According to r²SCAN, Sr$_{12}$Cu$_{6}$In (Im$\bar{3}$) has an interband ε$_{2}$ at 3 eV of 6.0 and an interband ε$_{2}$ at 5 eV of 2.6. According to r²SCAN, Ir$_{2}$InSi$_{2}$ (I4/mmm) has an interband ε$_{2}$ at 3 eV of 12 and an interband ε$_{2}$ at 5 eV of 10. According to r²SCAN, ordered MgIn$_{0.25}$Ga$_{3.75}$ (P4/mmm) has an interband ε$_{2}$ at 0.5 eV of 199, an interband ε$_{2}$ at 0.75 eV of 149, an interband ε$_{2}$ at 1 eV of 115, an interband ε$_{2}$ at 1.25 eV of 65, an interband ε$_{2}$ at 1.5 eV of 39 and an interband ε$_{2}$ at 2 eV of 19. At the r2SCAN+rVV10 level, Ir$_{4}$SnBi$_{12}$ (Im$\bar{3}$) shows an interband ε$_{2}$ at 0.5 eV of 33, an interband ε$_{2}$ at 0.75 eV of 30, an interband ε$_{2}$ at 1 eV of 31, an interband ε$_{2}$ at 1.25 eV of 32, an interband ε$_{2}$ at 1.5 eV of 39 and an interband ε$_{2}$ at 2 eV of 30. According to r²SCAN, Ca$_{2}$Pd$_{3}$PtSb$_{4}$ (P$\bar{4}$m2) has an interband ε$_{2}$ at 3 eV of 8.8 and an interband ε$_{2}$ at 5 eV of 7.5. According to r²SCAN, ZrPt$_{9}$Al$_{2}$ (P4/mmm) has an interband ε$_{2}$ at 3 eV of 18 and an interband ε$_{2}$ at 5 eV of 8.6. At the r²SCAN level, pyrite-type SiAs$_{2}$ (Pa$\bar{3}$) shows an interband ε$_{2}$ at 3 eV of 25 and an interband ε$_{2}$ at 5 eV of 17. According to r²SCAN, BiRh2Se2 (P21/m) has an interband ε$_{2}$ at 0.5 eV of 42, an interband ε$_{2}$ at 0.75 eV of 33, an interband ε$_{2}$ at 1 eV of 28, an interband ε$_{2}$ at 1.25 eV of 26, an interband ε$_{2}$ at 1.5 eV of 22 and an interband ε$_{2}$ at 2 eV of 19. According to r²SCAN, LaAu$_{3}$Si (I4mm) has an interband ε$_{2}$ at 0.5 eV of 23, an interband ε$_{2}$ at 0.75 eV of 24, an interband ε$_{2}$ at 1 eV of 32, an interband ε$_{2}$ at 1.25 eV of 36, an interband ε$_{2}$ at 1.5 eV of 39 and an interband ε$_{2}$ at 2 eV of 12. At the r²SCAN level, Nb$_{12}$MoSn$_{3}$ (Pmmm) shows an interband ε$_{2}$ at 0.5 eV of 127, an interband ε$_{2}$ at 0.75 eV of 78, an interband ε$_{2}$ at 1 eV of 58, an interband ε$_{2}$ at 1.25 eV of 49, an interband ε$_{2}$ at 1.5 eV of 40 and an interband ε$_{2}$ at 2 eV of 27. According to r²SCAN, Sc$_{2}$MgCu$_{3}$ (P$\bar{3}$m1) has an interband ε$_{2}$ at 3 eV of 8.9 and an interband ε$_{2}$ at 5 eV of 9.1. At the r²SCAN level, Mg$_{12}$Ga$_{6}$Sn (R$\bar{3}$) shows an interband ε$_{2}$ at 0.5 eV of 193, an interband ε$_{2}$ at 0.75 eV of 115, an interband ε$_{2}$ at 1 eV of 79, an interband ε$_{2}$ at 1.25 eV of 60, an interband ε$_{2}$ at 1.5 eV of 50 and an interband ε$_{2}$ at 2 eV of 24. According to r²SCAN, Mg$_{3}$InGa (P2$_{1}$/m) has an interband ε$_{2}$ at 0.5 eV of 119, an interband ε$_{2}$ at 0.75 eV of 98, an interband ε$_{2}$ at 1 eV of 72, an interband ε$_{2}$ at 1.25 eV of 51, an interband ε$_{2}$ at 1.5 eV of 43 and an interband ε$_{2}$ at 2 eV of 21. At the r²SCAN level, Sr$_{2}$Rh$_{2}$Ga$_{3}$ (C2/m) shows an interband ε$_{2}$ at 0.5 eV of 57, an interband ε$_{2}$ at 0.75 eV of 51, an interband ε$_{2}$ at 1 eV of 30, an interband ε$_{2}$ at 1.25 eV of 24, an interband ε$_{2}$ at 1.5 eV of 16 and an interband ε$_{2}$ at 2 eV of 11. At the r²SCAN level, Ni$_{2}$CuAl (P4/mmm) shows an interband ε$_{2}$ at 3 eV of 10 and an interband ε$_{2}$ at 5 eV of 7.3. According to r²SCAN, RhSn$_{4}$ (I4$_{1}$/acd) has an interband ε$_{2}$ at 0.5 eV of 73, an interband ε$_{2}$ at 0.75 eV of 62, an interband ε$_{2}$ at 1 eV of 43, an interband ε$_{2}$ at 1.25 eV of 38, an interband ε$_{2}$ at 1.5 eV of 34 and an interband ε$_{2}$ at 2 eV of 31. According to r²SCAN, Sc3Ni2Ga9 (Immm) has an interband ε$_{2}$ at 0.5 eV of 43, an interband ε$_{2}$ at 0.75 eV of 30, an interband ε$_{2}$ at 1 eV of 30, an interband ε$_{2}$ at 1.25 eV of 31, an interband ε$_{2}$ at 1.5 eV of 29 and an interband ε$_{2}$ at 2 eV of 27. At the r²SCAN level, Y2Co3P4 (P-4m2) shows an interband ε$_{2}$ at 3 eV of 11 and an interband ε$_{2}$ at 5 eV of 8.1. At the r²SCAN level, CaMg$_{15}$In$_{4}$ (P4/mmm) shows an interband ε$_{2}$ at 3 eV of 5.0 and an interband ε$_{2}$ at 5 eV of 1.1. According to r²SCAN, Ta$_{3}$B$_{2}$As (P6$_{3}$/mmc) has an interband ε$_{2}$ at 3 eV of 16 and an interband ε$_{2}$ at 5 eV of 11. At the r²SCAN level, La$_{2}$Mg$_{4}$IrAg (Amm2) shows an interband ε$_{2}$ at 3 eV of 11 and an interband ε$_{2}$ at 5 eV of 5.0. According to r²SCAN, WRh$_{2}$ (Pnma) has an interband ε$_{2}$ at 0.5 eV of 98, an interband ε$_{2}$ at 0.75 eV of 70, an interband ε$_{2}$ at 1 eV of 52, an interband ε$_{2}$ at 1.25 eV of 43, an interband ε$_{2}$ at 1.5 eV of 41 and an interband ε$_{2}$ at 2 eV of 39. According to r²SCAN, Sr2Rh3Ir (R-3m) has an interband ε$_{2}$ at 3 eV of 9.4 and an interband ε$_{2}$ at 5 eV of 6.2. According to r²SCAN, Ti5NbRu6 (Immm) has an interband ε$_{2}$ at 0.5 eV of 24, an interband ε$_{2}$ at 0.75 eV of 31, an interband ε$_{2}$ at 1 eV of 22, an interband ε$_{2}$ at 1.25 eV of 18, an interband ε$_{2}$ at 1.5 eV of 21 and an interband ε$_{2}$ at 2 eV of 35. At the r²SCAN level, CaAg$_{8}$Zn$_{2}$ (C2/m) shows an interband ε$_{2}$ at 0.5 eV of 99, an interband ε$_{2}$ at 0.75 eV of 69, an interband ε$_{2}$ at 1 eV of 42, an interband ε$_{2}$ at 1.25 eV of 28, an interband ε$_{2}$ at 1.5 eV of 22 and an interband ε$_{2}$ at 2 eV of 14. At the r²SCAN level, La2Pd12Si7 (P-3) shows an interband ε$_{2}$ at 0.5 eV of 80, an interband ε$_{2}$ at 0.75 eV of 56, an interband ε$_{2}$ at 1 eV of 47, an interband ε$_{2}$ at 1.25 eV of 31, an interband ε$_{2}$ at 1.5 eV of 22 and an interband ε$_{2}$ at 2 eV of 15. At the r²SCAN level, Ca$_{2}$Au$_{8}$Zn$_{3}$Ga (C222) shows an interband ε$_{2}$ at 0.5 eV of 83, an interband ε$_{2}$ at 0.75 eV of 55, an interband ε$_{2}$ at 1 eV of 37, an interband ε$_{2}$ at 1.25 eV of 27, an interband ε$_{2}$ at 1.5 eV of 27 and an interband ε$_{2}$ at 2 eV of 18. At the r²SCAN level, In$_{3}$Ga$_{3}$Sn (P6$_{3}$/m) shows an interband ε$_{2}$ at 3 eV of 4.5 and an interband ε$_{2}$ at 5 eV of 1.3. According to r²SCAN, Ba$_{2}$Au$_{3}$Si (Pmm2) has an interband ε$_{2}$ at 3 eV of 6.5 and an interband ε$_{2}$ at 5 eV of 6.7. At the r²SCAN level, Nb$_{6}$VSn (Cmmm) shows an interband ε$_{2}$ at 3 eV of 19 and an interband ε$_{2}$ at 5 eV of 14. According to r²SCAN, LaZnSn (P$\bar{6}$m2) has an interband ε$_{2}$ at 3 eV of 16 and an interband ε$_{2}$ at 5 eV of 9.8. At the r2SCAN+U level, Ni2GaO4 (Fd-3m) shows an interband ε$_{2}$ at 3 eV of 1.1 and an interband ε$_{2}$ at 5 eV of 3.4.